DFT results

When RbLi2AcBi2 (P-3m1) is calculated with MACE-MPA-0 (machine-learned potential), the bulk modulus is 17 GPa. When a neutral missing antimony atom (9-fold site) in Zr2GaSb3 (P-4m2) (24 atoms per supercell, pure elements as reference) is calculated with LDA (remark: doubtful: it includes the strain energy of another functional's geometry), the formation energy is 3.30 eV. We ran r2SCAN+SOC on neutral lanthanum on the rhodium site in LaRh2Zn3 (P6/mmm) (36-atom supercell) and found that its density of states within about 0.4 eV of the Fermi level is 0.517 states/eV per atom. When a neutral missing scandium atom (next to 2 P, 1 S and 3 Se) in Sc4PSe2S (P2/m) (32-atom supercell) is calculated with HSE06, the density of states within about 0.4 eV of the Fermi level is 0.328 states/eV per atom. When neutral interstitial hydrogen in YNi12 (I4/mmm) (26-atom supercell) is calculated with HSE06, the net spin moment of the cell is 16.91 μB and the largest spin moment on one atom is 0.969 μB. We ran PBEsol on lead at the magnesium position in BaMgAg (Pnma) (substituted fraction x = 1/8) and found that its density of states within about 0.4 eV of the Fermi level is 0.629 states/eV per atom. We ran PBEsol on Ir2Si(010) (Pnma) (4.0 Å thick) and found that its theoretical band gap is 0.00 eV. When Cs4CrSeS3 (Cm) is calculated with PBEsol, the net magnetic moment is 0.22 μB/atom.